1. Pb4SrBaTe6 (No. 12), -1.2% uniaxial strain along [010]: r²SCAN+SOC calculated E_gap 0.76 eV
2. In2Zn2MgO6 (No. 160), +2% biaxial strain in the (11-20) plane, other dimensions held: optPBE-vdW calculated min. direct gap 1.092 eV
3. PbBeGe2P4 (No. 82): DFT-PBEsol formation energy per atom 0.07 eV/atom
4. SnGaAl3As2Se (No. 8): evGW0@r²SCAN calculated E_gap 1.57 eV
5. Mg2Ba2As2O (No. 194): TASK conduction-band effective mass 0.37 m0
6. CaAu2Si2 (I4/mmm): DFT-r2SCAN basal-plane ρe-ph at 300 K 15.22 uOhm cm, c-axis electron-phonon resistivity at 300 K 9.713 uOhm cm, total EPC strength λ 0.348, electronic mean free path ℓ at 300 K 12.05 nm
7. HgGeS (No. 156), -1.2% biaxial strain in the (0001) plane: r²SCAN+rVV10 E(ε) − E(0) 1.617 meV atom⁻¹, average in-plane stress (σxx + σyy)/2 (tensile > 0) -0.894 GPa
8. NiAs-type magnesium selenide: DFT (LDA) calculated min. direct gap 2.473 eV; vs expt.: MgSe (zincblende, F-43m): band gap 4.0 eV